Calculated properties

LAK run on O vacancy (V_O) in an MIM stack of amorphous HfO₂ with TiN(111) electrodes, 5.2 more O atoms/nm², 3.6 Å from the electrode's outer plane at interface 1, in the amorphous HfO2, at a site bonded to 4 Hf, 8.6×10¹³ per cm² (remark: one site in one model) finished: number of electrons the electrode gains from the defect, from Bader analysis = 0.10
HSE06 run on oxygen vacancy in TiN(001)/m-ZrO₂(010)/TiN(001) stack (+5.5 O/nm²), 4.4 Å from the electrode's outer plane at interface 1, in the monoclinic ZrO2, at a site bonded to 4 Zr, 9.2×10¹³ per cm² (remark: one site in one model; only metastable here) finished: number of electrons the electrode gains from the defect, from Bader analysis = 0.03, shortest distance across the vacancy, Zr-Zr = 3.43 Å